{"compound": "Te hopping along O-Si⁴⁺-O in amorphous SiO2, model C (around 1: Si-O-Si 109° and 131°)", "method": "HSE06 (CP2K, on a learned potential's structure, auxiliary basis: admm-tz2p)", "formation energy referenced to the atom in crystalline Si [eV]": 0.23}
{"compound": "Si(110)/SiO₂ interfacial P jump (path Si⁰-Si³⁺-O, model E, entry no. 50, r(Si-Si) = 2.38 Å, θ(Si-O-Si) = 145°)", "method": "HSE", "formation energy referenced to the atom in crystalline Si [eV]": 2.19, "reaction energy of the hop [eV]": 1.26}
{"compound": "interfacial Si hop via Si⁰-Si³⁺-O in -2.0%-strained Si(111)/SiO₂ (model A, entry #45, 2.36 Å Si-Si bond, 141° Si-O-Si angle)", "method": "HSE", "formation energy referenced to the atom in crystalline Si [eV]": 4.41}
{"compound": "O hopping along Si²⁺-O-Si⁴⁺ at a Si(001)/SiO2 interface, model B (across 16: Si-O-Si 145°)", "method": "HSE", "formation energy referenced to the atom in crystalline Si [eV]": 4.40, "reaction energy of the hop [eV]": 0.000, "migration barrier E_m [eV]": 0.85}